| Crystal | Space group | Theory | Largest long-lived d-shell local moment in the paramagnetic state [Bohr magnetons] | max. d-shell μ_inst [Bohr magnetons] |
|---|---|---|---|---|
| Fe2Pt5Ni2Si | P4/mmm, #123 | PBEsol+DMFT | 2.598 | 2.807 |